Calculated properties

gas-phase reaction BH3 + HF → BH2F + H2; PBE0-D3(BJ); magnitude of the imaginary vibrational frequency at the first-order saddle point: 1123 1/cm; d(F-H) of the breaking bond in the transition state: 1.132 Å; d(B-H) of the breaking bond in the transition state: 1.300 Å; forming H-H bond length in the transition state: 1.080 Å; dTS(B-F), forming bond: 1.632 Å
the gas-phase reaction In(nPr)Cl2 → InHCl2 + propene; PBE0-D3(BJ); magnitude of the imaginary vibrational frequency at the first-order saddle point: 947 1/cm; d(C-H) of the breaking bond in the transition state: 1.699 Å; d(In-C) of the breaking bond in the transition state: 2.262 Å; dTS(In-H), forming bond: 1.859 Å
gas-phase reaction Si(iPr)(NMe2)3 → SiH(NMe2)3 + propene; PBE0-D3(BJ); magnitude of the imaginary vibrational frequency at the first-order saddle point: 592 1/cm; d(C-H) of the breaking bond in the transition state: 1.702 Å; d(Si-C) of the breaking bond in the transition state: 2.301 Å; dTS(Si-H), forming bond: 1.598 Å
gas-phase reaction AlH(N(CH3)2)2 → AlH2(N(CH3)2) + CH3NCH2; PBE0-D3(BJ); abs(ν_imag) at the TS: 547 1/cm; C–H distance in the transition state, breaking bond: 1.75 Å; Al–N distance in the transition state, breaking bond: 2.008 Å; dTS(Al-H), forming bond: 1.708 Å
gas-phase reaction BH2N(C(CH3)(NCH(CH3)2))(CH(CH3)2) → CH3CH(CH3)NC(CH3)NC(CH3)CH3 + BH3; PBE0-D3(BJ); abs(ν_imag) at the TS: 383 1/cm; C–H distance in the transition state, breaking bond: 1.751 Å; B–N distance in the transition state, breaking bond: 2.868 Å; dTS(B-H), forming bond: 1.262 Å
gas-phase reaction MoHBr3 → MoBr2 + HBr; ωB97M-V (remark: spin-contaminated); magnitude of the imaginary vibrational frequency at the first-order saddle point: 472 1/cm; d(Mo-H) of the breaking bond in the transition state: 2.461 Å; d(Mo-Br) of the breaking bond in the transition state: 2.613 Å; dTS(Br-H), forming bond: 1.451 Å
gas-phase reaction Rh(allyl)3 + H2 → Rh(allyl)2H + propene; PBE0-D3(BJ); magnitude of the imaginary vibrational frequency at the first-order saddle point: 986 1/cm; d‡(H···H), breaking bond: 1.070 Å; d(Rh-C) of the breaking bond in the transition state: 2.276 Å; dTS(C-H), forming bond: 1.557 Å; dTS(Rh-H), forming bond: 1.651 Å
gas-phase reaction AsEt3 + NH3 → AsEt2(NH2) + C2H6; PBE0-D3(BJ); magnitude of the imaginary vibrational frequency at the first-order saddle point: 453 1/cm; d(N-H) of the breaking bond in the transition state: 1.084 Å; d(As-C) of the breaking bond in the transition state: 2.626 Å; dTS(C-H), forming bond: 1.774 Å; dTS(As-N), forming bond: 2.045 Å
gas-phase reaction Ir(C5Me5)(C2H4)2 + NH3 → Ir(NH2)(C2H4)2 + C5Me5H; ωB97M-V; magnitude of the imaginary vibrational frequency at the first-order saddle point: 896 1/cm; d(N-H) of the breaking bond in the transition state: 1.443 Å; d(Ir-C) of the breaking bond in the transition state: 3.223 Å; dTS(C-H), forming bond: 1.253 Å; dTS(Ir-N), forming bond: 2.061 Å
gas-phase reaction AsH2(NHMe) → AsH + MeNH2; PBE0-D3(BJ); magnitude of the imaginary vibrational frequency at the first-order saddle point: 1535 1/cm; d(As-H) of the breaking bond in the transition state: 1.645 Å; d(As-N) of the breaking bond in the transition state: 2.024 Å; dTS(N-H), forming bond: 1.382 Å
the gas-phase reaction Te(NEtMe)2 → Te(NHMe)(NEtMe) + C2H4; PBE0-D3(BJ); magnitude of the imaginary vibrational frequency at the first-order saddle point: 1173 1/cm; d(C-H) of the breaking bond in the transition state: 1.678 Å; d(N-C) of the breaking bond in the transition state: 1.539 Å; dTS(N-H), forming bond: 1.158 Å
gas-phase reaction Al(CH3CH(CH2)CH3)2(EtCp) → Al(CH3CH(CH2)CH3)(EtCp)(CH3) + CH3CHCH2; PBE0-D3(BJ) (remark: a bond opens before this saddle, over an unknown barrier); abs(ν_imag) at the TS: 446 1/cm; d(C–C) at the saddle point for the bond being cleaved: 2.153 Å; Al–C distance in the transition state, breaking bond: 2.033 Å; dTS(Al-C), forming bond: 2.161 Å
gas-phase reaction Si(tBu)4 → SiH(tBu)3 + Me2C=CH2; PBE0-D3(BJ); magnitude of the imaginary vibrational frequency at the first-order saddle point: 946 1/cm; d(C-H) of the breaking bond in the transition state: 1.449 Å; d(Si-C) of the breaking bond in the transition state: 2.644 Å; dTS(Si-H), forming bond: 1.597 Å
the gas-phase reaction TeBr2 + NH3 → TeBr(NH2) + HBr; PBE0-D3(BJ); magnitude of the imaginary vibrational frequency at the first-order saddle point: 138 1/cm; d(N-H) of the breaking bond in the transition state: 1.063 Å; d(Te-Br) of the breaking bond in the transition state: 3.261 Å; dTS(Br-H), forming bond: 2.038 Å; dTS(Te-N), forming bond: 2.206 Å
gas-phase reaction LaEt3 → LaHEt2 + C2H4; PBE0-D3(BJ); magnitude of the imaginary vibrational frequency at the first-order saddle point: 109 1/cm; d(C-H) of the breaking bond in the transition state: 2.191 Å; d(La-C) of the breaking bond in the transition state: 2.912 Å; dTS(La-H), forming bond: 2.159 Å
gas-phase reaction Sc(N(CH3)2)3 → Sc(CH3NCH2)(N(CH3)2) + HN(CH3)2; PBE0-D3(BJ); abs(ν_imag) at the TS: 1282 1/cm; C–H distance in the transition state, breaking bond: 1.548 Å; Sc–N distance in the transition state, breaking bond: 2.164 Å; dTS(N-H), forming bond: 1.277 Å
the gas-phase reaction SeH(OH) → Se + H2O; PBE0-D3(BJ); magnitude of the imaginary vibrational frequency at the first-order saddle point: 1512 1/cm; d(Se-H) of the breaking bond in the transition state: 1.595 Å; d(Se-O) of the breaking bond in the transition state: 2.001 Å; dTS(O-H), forming bond: 1.302 Å
the gas-phase reaction Zr(NiPr2)(OMe)3 → ZrH(OMe)3 + iPrN=CMe2; PBE0-D3(BJ); magnitude of the imaginary vibrational frequency at the first-order saddle point: 126 1/cm; d(C-H) of the breaking bond in the transition state: 2.028 Å; d(Zr-N) of the breaking bond in the transition state: 2.439 Å; dTS(Zr-H), forming bond: 1.937 Å
gas-phase reaction SiH2(NHtBu)2 + NH3 → SiH(NH2)(NHtBu)2 + H2; PBE0-D3(BJ); magnitude of the imaginary vibrational frequency at the first-order saddle point: 1329 1/cm; d(N-H) of the breaking bond in the transition state: 1.230 Å; d(Si-H) of the breaking bond in the transition state: 1.912 Å; forming H-H bond length in the transition state: 1.121 Å; dTS(Si-N), forming bond: 1.866 Å
gas-phase reaction cyclo[C(CH3)(SiI3)CHCHCHCH] → cyclo[C(CH2)CHCHCHCH] + SiHI3; PBE0-D3(BJ); abs(ν_imag) at the TS: 411 1/cm; C–H distance in the transition state, breaking bond: 1.707 Å; Si–C distance in the transition state, breaking bond: 2.458 Å; dTS(Si-H), forming bond: 1.529 Å
gas-phase reaction Nb(OMe)5 + NH3 → Nb(NH2)(OMe)4 + MeOH; PBE0-D3(BJ); magnitude of the imaginary vibrational frequency at the first-order saddle point: 892 1/cm; d(N-H) of the breaking bond in the transition state: 1.337 Å; d(Nb-O) of the breaking bond in the transition state: 2.264 Å; dTS(O-H), forming bond: 1.159 Å; dTS(Nb-N), forming bond: 2.201 Å
gas-phase reaction Mo(NtBu)2(OtBu)2 → Mo(NtBu)2(OH)(OtBu) + Me2C=CH2; ωB97M-V; magnitude of the imaginary vibrational frequency at the first-order saddle point: 1003 1/cm; d(C-H) of the breaking bond in the transition state: 1.205 Å; d(O-C) of the breaking bond in the transition state: 2.472 Å; dTS(O-H), forming bond: 1.544 Å
gas-phase reaction InMe2(nPr) → InHMe2 + propene; PBE0-D3(BJ); magnitude of the imaginary vibrational frequency at the first-order saddle point: 834 1/cm; d(C-H) of the breaking bond in the transition state: 1.684 Å; d(In-C) of the breaking bond in the transition state: 2.377 Å; dTS(In-H), forming bond: 1.873 Å
gas-phase reaction Ti(OMe)4 + H2 → TiH(OMe)3 + MeOH; PBE0-D3(BJ); magnitude of the imaginary vibrational frequency at the first-order saddle point: 1070 1/cm; d‡(H···H), breaking bond: 1.014 Å; d(Ti-O) of the breaking bond in the transition state: 2.047 Å; dTS(O-H), forming bond: 1.226 Å; dTS(Ti-H), forming bond: 1.933 Å